ferroelectric t-PbTiO3(001) (P4mm) between (001)-oriented platinum plates with no voltage across them, 17 cation planes thick, ending in PbO, fcc Pt strained to fit the film, abrupt single-domain model, with La in place of all the outermost cations at its top interface; r2SCAN+rVV10 (remark: not checked against measurements; carriers spilled into the film in r2SCAN+rVV10, so barriers and fields reflect a pinned band edge, not the interface); voltage on the top electrode that makes both polarities equally stable (to first order) -0.58 V